Computed values

We ran HSE06 on S on O's site next to Sr on Hf's site in monoclinic HfO2 in P21/c (charge +1, spin 1/2, on the O site with 3 Hf at a mean 2.08 Å, about C1 symmetry, nucleus: Sr with 6 O at 2.25 to 2.51 Å and 1 S at 2.74 Å, part of the defect, 2.74 Å from the atom with the most spin) (remark: this charge is never the stable one; the isotropic part lacks core polarization) and found that its isotropic HFC of ⁸⁷Sr is -0.50 MHz and its b(⁸⁷Sr) (hyperfine convention A∥ = a + 2b) is -2.15 MHz.